Computed values

[GLLB-SC] trigonal Ge5Si in P3m1: calculated band gap = 0.23 eV
[DFT-PBE] orthorhombic scandium titanium nitride (ScTiN2) in Pmmn: volume = 10.5 Å³/atom